At the r²SCAN level, Pt2PdSc4 (R-3m) shows a volume of 19.5 Å³ per atom.
At the r2SCAN+rVV10 level, BaAg2SnSe2S2 (C2) shows an electron mass (along c) of 0.21 m_e, an electron mass (normal to the bc plane) of 0.30 m_e and an electron mass (along b) of 0.46 m_e.
At the r²SCAN level, YCuAuGe2 (I-4m2) shows a field gradient Vzz (Y) of 0.94 ×10²¹ V/m², a field gradient's asymmetry (Y) of 0.00, a field gradient Vzz (Cu) of -0.79 ×10²¹ V/m², a field gradient's asymmetry (Cu) of 0.00, a quadrupole coupling size (Cu) of 4.23 MHz and a highest NQR line (Cu) of 2.11 MHz.
At the r²SCAN level, Al2Fe6B (P-62m) shows a magnetisation of 1.63 T and a spin polarisation at Fermi level of -67 %.
In experiments on AlF3 (hexagonal, R-3c), the formation enthalpy is -1510.4 kJ/mol (298 K). At the r²SCAN level, aluminium fluoride (Im-3) shows an energy of formation of -3.87 eV per atom.
At the r²SCAN level, AgBi6O20As4 (P-1) shows a shear modulus of 31.8 GPa, a Young's modulus of 81.0 GPa, a Poisson ratio of 0.27, a density of 7.34 g/cm³, a hydrostatic bulk modulus of 58.8 GPa and a universal anisotropy index of 1.4.
At the r²SCAN level, Ru2Am5O12 (C2/m) shows a resistivity times mean free path along worst axis of 131 ×10⁻¹⁶ Ω m² and a spin polarisation of current of 100 %.
At the r²SCAN level, NiSbF (Pmn21) shows a states at Fermi level with spin-orbit coupling of 0.22 per eV per atom.